DFT results

intermediate state of parallel-stacked bilayer GaS midway between the AbbA BccB and AbbA CaaC configurations, under a normal load of 4 GPa, stacking sequence read from the bottom, uppercase = anion; DFT (LDA) (remark: not checked against measurements); energy (enthalpy) relative to AbbA BccB stacking 45.78 meV per unit cell; interlayer spacing between the facing atomic planes 2.730 Å